We ran optB86b-vdW on a P_S center (3-fold site) in a sheet of Pd3V2S8 (12.5% P-doped) and found that its WF is 6.55 eV.

We ran DFT-r2SCAN on PdPt4Ag3 (space group Amm2) and found that its volumetric mass density is 15.87 g/cc, its ⟨dNN⟩ is 2.747 Å, its cell length a is 2.780 Å, its b is 16.12 Å, its c lattice constant is 5.651 Å and its mean interatomic distance between platinum and its 12 nearest neighbouring atoms is 2.811 Å.